Calculated properties

rev-vdW-DF2 run on bare Mo(110) surface, band of the bend of CH bonded to two C and two Mo (mixed with the bend of CH bonded to two C and Mo; C-C stretch of CH bonded to two C and Mo; the 4th highest in wavenumber of 7 such; 2 modes per cell) at the reacting site before the step C5H5* → C5H4* + H* (earlier: Cp is adsorbed alone), slab model with a cell area of 1.1 nm² (remark: such values missed their lab check in r2SCAN+rVV10) finished: intensity-weighted mean harmonic frequency = 1006 cm^-1
rev-vdW-DF2 run on SiH3 on Si-precovered (13.4 nm⁻²) Ni-terminated δ-Ni2Si(100), b<a<c, periodic surface cell of 1.05 square nanometres (remark: the surface itself rearranges) finished: shortest bond from adsorbate Si to surface Si = 2.36 Å, r_max(Si–H), adsorbate-internal bonds = 1.50 Å
r²SCAN run on amorphous form of InGaZnO4, In atom (neighbours O at 2.05, 2.12, 2.14, 2.28 and 2.36 Å; H at 1.99 Å; nearest metal Zn at 2.94 Å; 1.99 Å from the defect) at an O vacancy holding one H (charge 0; as H on metal; the missing O was bonded to 3 In and 1 Zn; nearest metals Zn at 1.8 Å, In at 2.2 Å, In at 2.4 Å, In at 2.4 Å and Ga at 3.7 Å) (remark: a learned potential made the glass; it may ionize in a larger cell; this form is never the stable one in HSE06) finished: s contribution to the local spin moment in the PAW sphere = 0.019 electrons, p component of the local spin magnetization in the PAW sphere = 0.018 electrons, d-orbital spin population in the atom's PAW sphere = 0.005 electrons
PBEsol on r²SCAN geometries run on cubic AuAl2 (Fm-3m, no. 225), Os-on-Al substitution (Os_Al) (remark: not checked against measurements) finished: heat of solution of osmium (references: bulk Os and bulk Al) = 3.08 eV
LC-ωPBE-D3(BJ)/SMD//B3LYP-D4 with no outer waters run on aqueous conversion of [Zr(C2O4)(OH)(H2O)4]⁺ (pentagonal bipyramidal, singlet, ligand bound by 2 carboxyl O) to [Zr(C2O4)(OH)(H2O)5]⁺ (dodecahedral, singlet, ligand bound by 2 carboxyl O), balanced by liquid water; ligand, in any protonation state: oxalate (remark: not checked against measurements) finished: standard-state Gibbs free energy change (25 °C) = 20.9 kJ mol⁻¹
HSE06 on r²SCAN+rVV10 geometries run on P42/nmc-phase Hf0.75Zr0.25O2 whose cation sites are 6.25% Sr and whose O sites are 3.12% vacant, the vacancies compensating the dopant, relaxed lattice parameters and positions (zero stress), one Hf23Zr7Sr2O62 SQS, no configurational averaging (remark: the same calculation in r2SCAN+rVV10 missed its lab check; the tetragonal cell is distorted, and is tetragonal only on average) finished: energy relative to the polar o-phase (Pca2_1) = -18.7 meV per formula unit
RPBE//rev-vdW-DF2 run on HCHO* → HCO* + H* on Cp-precovered Rh(111) (1.9 Cp/nm²), periodic surface cell of 1.57 square nanometres (remark: any barrier to entering the layer is left out) finished: transition-state level on the energy profile, with the gas-phase reactant as zero = -0.12 eV
r²SCAN+rVV10 run on initially clean ZrN(100) with 7.2 nm⁻² of N replaced, each by 3 F, in-plane supercell area: 0.84 nm2 (remark: a rebuilt layer, which a real surface needn't reach; from a provisional projection) finished: mean F-Zr ICOHP for added fluorine bonded to 2 Zr = -3.70 eV, mean ICOBI per F–Zr bond, added F with 2 Zr neighbours = 0.41
HSE06 on r²SCAN geometries run on amorphous indium zinc oxide with an atomic In:Zn ratio of 1:2, Zn atom (bonded to 4 O; 3.41 Å from the defect) at an O vacancy (charge +2; the missing O was bonded to 2 In and 2 Zn; nearest metals In at 2.2 Å, Zn at 2.2 Å, In at 2.3 Å, Zn at 2.8 Å and Zn at 3.4 Å) (remark: such values missed their lab check; a learned potential made the glass) finished: ⁶⁷Zn quadrupole coupling constant (C_Q) = 12.1 MHz
LDA on rescaled PBEsol geometries run on cubic Al (Fm-3m, no. 225), kink in the {100}-microfaceted close-packed step (A step) on the (111) surface, non-reconstructed (659) vicinal model, 9.9 Å between kinks, 9.4 Å terraces (remark: the same calculation in r2SCAN+rVV10 missed its lab check; not converged with the slab's thickness or the k-mesh) finished: E_kink = 92 meV, inverse linear density of thermal kinks estimated at 25 °C with no kink–kink interaction = 5.3 nm, inverse linear density of thermal kinks estimated at 200 °C with no kink–kink interaction = 1.6 nm, inverse linear density of thermal kinks estimated at 400 °C with no kink–kink interaction = 0.97 nm
RPBE//r²SCAN+rVV10 run on Si0.5Ge0.5(100)-(2×1), with one H on each dimer atom, after adsorbing 2.4 HCl per nm², reaction HCl(g) → HCl(surface, split or whole), 1.23 nm² cell (remark: r2SCAN+rVV10 missed its lab check on metals; a rebuilt layer, which a real surface needn't reach; one random arrangement of the alloy) finished: mean differential reaction energy over the range from zero to this coverage = -0.55 eV, average reaction energy from 1.6 per nm² to this coverage = -0.76 eV
CCSD(T) with measured sublimation enthalpies and rev-vdW-DF2's formation energy of the solid run on reaction 5 TiCpCl3(g) + 7 SiH3N(CH3)2(g) → Ti5Si3(s) + 4 cyclo[CH(SiH3)CHCHCHCH](g) + CpH(g) + 7 CH3NCH2(g) + 15 HCl(g) finished: reaction enthalpy ΔH at T = 298 K = 25.35 eV
DD-PBE0 on HSE06 geometries run on α-Al2O3, Ge-on-Al substitution neighboring a Si-on-Al substitution (Ge_Al–Si_Al), charge +1, spin 1/2, about C1 symmetry, nucleus: O with 3 Al at 1.85 to 1.95 Å and 1 Ge at 2.14 Å, 2.14 Å from the atom with the most spin (remark: this charge is never the stable one) finished: a_iso(¹⁷O) = -66.0 MHz, anisotropic part b of the ¹⁷O hyperfine interaction (A∥ = a_iso + 2b) = -11.9 MHz, oxygen-17 quadrupole coupling constant (QCC) = 2.20 MHz, spin-up minus spin-down electron count in the atom's Voronoi cell = 0.072 electrons
rev-vdW-DF2 run on SiHCl2 adsorbate on Si-terminated CoSi2(111) bearing 9.0 Cl atoms nm⁻², periodic surface cell of 1.12 square nanometres (remark: may include a further rebuilding of the surface) finished: nearest surface Co distance from adsorbate Si = 2.35 Å, d(Cl–Si) in the adsorbate = 2.10 Å, d(Si–H) in the adsorbate = 1.49 Å
harmonic transition-state theory on RPBE//rev-vdW-DF2 run on the reaction CH3CH2I* → CH3CHI* + H* on Ru(0001) precovered with 2.5 acac per nm², 1.59 nm² cell, acac: acetylacetonate (remark: the barrier may be too high, as the path starts above the reactants' lowest state) finished: base-10 logarithm of the per-site reverse rate constant in s⁻¹ at 300 °C and unit coverages = 7.1, decadic logarithm of the reactive sticking coefficient at 300 °C in the absence of blocking by the layer = -16.9
PBE0-D3(BJ)//ωB97X-D3(BJ) run on gaseous ScCl3(py), name: trichloro(pyridine)scandium (remark: not checked against measurements) finished: vertical ionization potential = 10.07 eV, adiabatic ionization energy = 9.53 eV, vertical electron affinity EA_v = 1.11 eV, adiabatic electron affinity (EA_a) = 1.56 eV, vertical photodetachment energy of the anion = 1.90 eV
r²SCAN+rVV10 run on wurtzite-phase Al0.86Sc0.14N(0001) layer between two nickel (111) contacts held at the same potential, t = 8 cation layers, ordered zigzag chains of minority cations, fcc Ni strained to film, monodomain, abrupt interfaces, layers numbered along +P (remark: not checked against measurements) finished: out-of-plane polar cation–anion displacement δ_z in cation plane 7 = 0.56 Å, out-of-plane polar cation–anion displacement δ_z in cation plane 8 = 0.61 Å
r²SCAN molecular dynamics run on Si(100)-(2×1), with one Cl on each dimer atom, one impact of a neutral 25 eV He atom, incident along the normal, aimed at a point 0.1 Å from the highest Si atom, on a line that passes 0.75 Å from Cl 1.9 Å above the top and 0.10 Å from Si at the top, slab at 0 K, depths below the host's highest atom, negative above it (remark: one trajectory, not a mean) finished: potential energy change at 61.6 fs = 8.16 eV, potential energy change at 103.4 fs = 10.94 eV, potential energy change at 523.4 fs = 7.97 eV
transition-state theory on HSE06-D3(BJ)//r²SCAN+rVV10 with a ωB97M-V cluster correction run on amorphous SiO2 with a surface OH density of 4.1 nm⁻², etch step (*O)2SiF2 + HF(g) + iPrOH(g) → (*O)SiF3 + *OH + CH3(CH(CH3)(OH))(g) (HF breaking the Si-O back bond, with iPrOH as the proton's relay; once the site has reacted with 1 HF), at the Si atom initially bonded to two F (1.57, 1.58 Å) and two O (1.60, 1.61 Å), 1.61 Å bond cleaved, 1.45 nm² surface cell (remark: r2SCAN+rVV10 missed its lab check on barriers; one patch of a glass that a learned potential made; one site of one small amorphous model; the products lie above the transition state; the surface is metastable, as it has a lower form) finished: log base 10 of the per-second reaction rate constant of the adsorbed species at 25 °C = 2.8, log base 10 of the per-second reaction rate constant of the adsorbed species at 250 °C = 7.1, log base 10 of the per-second reaction rate constant of the adsorbed species at 600 °C = 9.4
r²SCAN run on amorphous indium gallium oxide with an atomic In:Ga ratio of 1:2, In atom (bonded to 5 O; 3.64 Å from the defect) at interstitial H (charge +1; as a hydroxyl; nearest metals Ga at 2.4 Å, Ga at 2.5 Å, In at 2.5 Å, Ga at 2.6 Å and In at 2.8 Å) (remark: not checked against measurements; a learned potential made the glass; without the cell's charged background, about 0.2 eV higher per unit of positive charge; with the core hole its sign may differ) finished: In 1s binding energy shift in the initial-state approximation, relative to the In mean in the pristine film = -0.09 eV, In 1s binding energy shift in the initial-state approximation, relative to the same atom without the defect = 0.17 eV
r²SCAN with half a core hole run on amorphous indium zinc oxide with an atomic In:Zn ratio of 2:1, O atom (neighbours Zn at 1.91 Å (which has 4 O), In at 2.09 Å (6 O), In at 2.18 Å (6 O), In at 2.64 Å (5 O)), quenched, defect-free, sample ID 6, 1 eV broadening applied, energy calibrant: measured ZnO peak (remark: not checked against measurements; a learned potential made the glass) finished: O K-edge absorption intensity at the top of peak 1 of 2 (as a cross section) = 1.08 Mb, O K-edge XANES peak height (absolute cross section, 2nd of 2 peaks) = 0.78 Mb
LAK on r²SCAN geometries run on amorphous indium gallium oxide with an atomic In:Ga ratio of 1:5, Ga atom (bonded to 4 O; 3.37 Å from the defect) at interstitial H (charge +1; as a hydroxyl; nearest metals Ga at 2.4 Å, Ga at 2.5 Å, Ga at 2.6 Å, Ga at 3.0 Å and Ga at 3.4 Å) (remark: such values missed their lab check; a learned potential made the glass) finished: quadrupole interaction constant C_Q of the ⁷¹Ga nucleus = 21.4 MHz
r²SCAN+rVV10 run on (Mg, Zr)-codoped w-AlN with Mg on 8.33% and Zr on 8.33% of cation sites, (0001) layer, 0% biaxial strain, one quasi-random Al40Mg4Zr4N48 structure, lowest polarization-inversion path found with no constraint on the path, 48 formula units finished: volume per cation at the transition state = 22.08 Å^3, c/a (TS) = 1.594, calculated energy gap (at the transition state) = 2.59 eV
HSE run on zinc-blende GaAs (F-43m, no. 216), Be-on-Ga substitution neighboring a missing As atom (Be_Ga–v_As), charge +1, spin 1/2, about Cs symmetry, nucleus: Ga with 3 As at 2.40 to 2.41 Å, 4.22 Å from the atom with the most spin, mean of 2 alike (remark: this charge is never the stable one) finished: spin-up minus spin-down electron count in the atom's Voronoi cell = 0.095 electrons, atomic s spin population ρ_s (PAW sphere) = 0.003 electrons, integrated p spin density inside the atomic PAW sphere = 0.035 electrons, d-orbital spin population in the atom's PAW sphere = 0.001 electrons